DFT results

compound	space group	theory	remark	heat of formation [eV atom⁻¹]	experiment
C₇Si₅	P3m1	SCAN	doubtful: it includes the strain energy of another functional's geometry	0.51	-
K₂Sn₂CS	P3m1	DFT (LDA)	-	0.10	-
ordered Sn₀.₅Si₀.₅O₂	P6₃	SevenNet-0 (machine-learned potential)	-	-2.08	-
LuTaO4	Pc	DFT-PBEsol	doubtful: it includes the strain energy of another functional's geometry	-3.37	-
VSi	Cmmm	PBE+D2	doubtful: it includes the strain energy of another functional's geometry	-0.33	-
MoReS₂Te₂	P3m1	DFT-PBE	doubtful: it includes the strain energy of another functional's geometry	-0.25	-
La2NiP2Se	P-6m2	MACE-MPA-0 (machine-learned potential)	-	-0.82	-
Pb2BiPS6	C2/m	RPBE	-	-0.19	-
InScY₄N₆	P6̄m2	MS2	doubtful: it includes the strain energy of another functional's geometry	-1.42	-
24R-SiC	-	DFT-PBE	doubtful: it includes the strain energy of another functional's geometry	-0.27	SiC (phase not stated): formation enthalpy -65.3 kJ/mol (298 K, marked uncertain)
ordered ZnS₀.₇₅Te₀.₂₅	Cm	DFT-PBE	-	-0.66	-
HfZr₂CN₂	P3̄m1	DFT-PBE	doubtful: it includes the strain energy of another functional's geometry	-1.49	-
Zn₈S₃Se₃Te₂	P3m1	r²SCAN+D3(BJ)-ATM	-	-0.78	-
Cd3HgZn2S6	Cm	LAK	doubtful: it includes the strain energy of another functional's geometry	-0.82	-
NbWAl10	P312	DFT-PBEsol	-	-0.19	-
Y₄Sb₂Te₃	P4̄3m	revPBE	doubtful: it includes the strain energy of another functional's geometry	-0.79	-